Simulation summary

## rhombohedral Hf2IrCo3 in R-3m, no. 166
DFT-r2SCAN results
remark: doubtful: the cells may be in different spin or electronic states, so their differences needn't come from the stated change
E_form: -0.49 eV/atom

## tetragonal Ti2TaWN2 in P4mm, no. 99
DFT-r2SCAN results
(ρλ)_c: 44.50 10⁻¹⁶ Ω m²

## tetragonal MoWO5 in I4mm, no. 107
DFT-PBEsol results
bulk modulus: 155 GPa

## Ba2IrCu in R3m, at 2 GPa
PET-OMAD-S (machine-learned potential) results
lowest Γ-point phonon frequency excluding acoustic modes (imaginary reported as negative): 67.19 cm-1

## Pd5Sn in R32
PET-OMat-S (machine-learned potential) results
cell volume per atom: 16.1 Å³ per atom

## SrSb2SnO6 in R3, +4.5% uniaxial strain along [0001]
G0W0+BSE results
E_b (lowest direct exciton): 0.662 eV
lowest optically allowed excitonic transition energy: 4.175 eV
RI at 589 nm (incl. excitons): 2.088

## trigonal NiAu2AgIn in P3m1, no. 156
DFT-r2SCAN results
lowest Γ-point phonon frequency excluding acoustic modes (imaginary reported as negative): 62.61 cm-1

## TaMoRu3Co3 in P4mm
TM results
E_form: -0.08 eV/atom

## rhombohedral Sr2AuO2Cl in R-3m, no. 166
DFT-PBEsol results
E_form: -2.14 eV/atom

## monoclinic Ca3La3AlGa2Si3 in C2, no. 5
PET-OMat-S (machine-learned potential) results
remark: without LO-TO splitting
highest phonon wavenumber at q = 0 (without LO–TO splitting): 321 cm-1

## orthorhombic Hf6Mn3Ni2Ir in Immm, no. 71
DFT (LDA) results
calculated bandgap energy: 0.00 eV

## monoclinic BaSrNb4O12 in P2/m, no. 10
DFT-PBEsol results
mean electronic dielectric constant ε_∞: 5.310
orientationally averaged refractive index in the long-wavelength limit: 2.304
expt.: Ba0.5Sr0.5Nb2O6 (alloy, P4bm): refractive index = 2.3123 (single crystal, at 632.8 nm, in the basal plane)

## trigonal CaRhO6Br in P312, no. 149
DFT-r2SCAN results
E_form: -0.91 eV/atom

## rhombohedral Ca2Au3Si in R-3m, no. 166
PET-MAD-S 1.6 (machine-learned potential) results
bulk modulus: 76 GPa

## tetragonal Sn2CuIn in P4/mmm, no. 123
PET-OMat-S (machine-learned potential) results
E_form: 0.18 eV/atom

## trigonal Ti5NbC3 in P31m, no. 157
HSEsol results
cell volume per atom: 12.9 Å³ per atom

## rhombohedral InAl3As2Sb2 in R3m, no. 160
DFT (LDA) results
hole effective mass (harmonic mean over directions): 0.152 m_e
G_H: 33.13 GPa
Hill-averaged Young's modulus: 84.05 GPa
elastic tensor component C11: 110.3 GPa
elastic tensor component C12: 38.09 GPa

## tetragonal Zr3Sc3Ru2Rh4 in I4/mmm, no. 139
DFT-PBEsol results
remark: without LO-TO splitting
highest phonon wavenumber at q = 0 (without LO–TO splitting): 289 cm-1

## Ti4Pt3NiGe4 in R3m
DFT-PBEsol results
elastic tensor component C13: 107.9 GPa
elastic tensor component C33: 282.3 GPa
elastic tensor component C44: 62.96 GPa
polycrystalline Poisson's ratio ν (Hill average): 0.319
polycrystalline longitudinal elastic wave velocity v_l: 5.218 km/s
speed of sound (shear waves, polycrystal): 2.693 km/s

## tetragonal LaCu2BiO2Se2 in P4mm, no. 99
AM05 results
remark: doubtful: the gap is so narrow that the bands may be inverted
conduction-band effective mass: 0.17 m_e

## Ti4WPd3 in P4/mmm
DFT-PBEsol results
E_form: -0.42 eV/atom

## rhombohedral SrPdH2 in R-3m, no. 166
DFT-PBEsol results
elastic tensor component C13: 28.81 GPa
elastic tensor component C33: 53.15 GPa
elastic tensor component C44: 7.80 GPa
polycrystalline Poisson's ratio ν (Hill average): 0.363
polycrystalline longitudinal elastic wave velocity v_l: 3.360 km/s
speed of sound (shear waves, polycrystal): 1.558 km/s

## NaScSe2 in P-3m1
LDA+SOC results
calculated bandgap energy: 0.98 eV

## tetragonal YAu2Ge2 in I4/mmm, no. 139
OFR2 results
E_form: -0.48 eV/atom